* orthorhombic tridymite (SiO2) (C2221): hybrid DFT (HSE06) theoretical electronic band gap 7.41 eV [measured: SiO2 (phase not stated): band gap = 9.0 eV (indirect)]
* In2Sc3Ga2N7 (I4mm): DFT-PBEsol (remark: doubtful: the gap is so narrow that the bands may be crossed or inverted) theoretical electronic band gap 0.12 eV
* IrZn2Ge (P63/mmc): DFT-PBEsol theoretical electronic band gap 0.00 eV
* Ti6AuIn (Pm-3), pressure: 1.5 GPa: DFT-PBEsol theoretical electronic band gap 0.00 eV
* KCdCrBr6 (P312), under biaxial strain of +1% in the (0001) plane, other dimensions fixed: SCAN theoretical electronic band gap 2.50 eV
* lanthanum monoantimonide (P63/mmc): HSE12 theoretical electronic band gap 0.21 eV [measured: LaSb (NaCl type, Fm-3m): band gap = 0 eV (a metal, no gap)]
* Ti8FeCo3In4 (P1), pressure: 12 GPa: hybrid DFT (HSE06) theoretical electronic band gap 0.00 eV
* RhNiPt2Al4 (Imm2), uniaxially strained by -2.4% along [010]: SG4 theoretical electronic band gap 0.00 eV
* Sr4Hf3O10 (I4/mmm), pressure: 15 GPa: B3LYP theoretical electronic band gap 5.72 eV
* In6GaBi (P4/mmm): hybrid DFT (HSE06) theoretical electronic band gap 0.00 eV
* RuAu3Al4 (P4/mmm): hybrid DFT (HSE06) theoretical electronic band gap 0.00 eV
* MgIn2 (I4/mmm), +4.5% uniaxial strain along [110], other dimensions held: vdW-DF-cx theoretical electronic band gap 0.00 eV
* ZrW2AlC2 (P63/mmc): TM theoretical electronic band gap 0.00 eV
* BaCdAsF (P4/nmm), uniaxial [001] strain of +1.5%, laterally clamped: hybrid DFT (HSE06) theoretical electronic band gap 1.73 eV
* KZnCoH6 (P312), pressure: 20 GPa: DFT-PBEsol theoretical electronic band gap 0.00 eV
* Ca2ScIn3O8 (Cm): r²SCANh theoretical electronic band gap 3.92 eV
* Cu2Se3 (Cmcm): r²SCAN+rVV10 theoretical electronic band gap 0.00 eV
* LaInS2 (R-3m), (0001) biaxial strain, ε = -1.5%: GW (G0W0@PBEsol) theoretical electronic band gap 2.11 eV
* OsSbP (Pmn21): mTASK theoretical electronic band gap 0.67 eV
* AgFeSnSe4 (Imma): hybrid DFT (HSE06) (remark: doubtful) theoretical electronic band gap 0.47 eV
* Mg3CdBeSeTe4 (Cm): hybrid DFT (HSE06) theoretical electronic band gap 2.34 eV
* CdSnO2 (Pmm2), at 8 GPa: TASK theoretical electronic band gap 0.92 eV
* ordered Mo0.75W0.25Se3 (Cm): rev-vdW-DF2 (remark: doubtful: the gap is so narrow that the bands may be crossed or inverted) theoretical electronic band gap 0.03 eV
* Ti2Nb4Mo8AlAg (C2/m), uniaxially strained by +1.6% along [100]: hybrid DFT (HSE06) theoretical electronic band gap 0.00 eV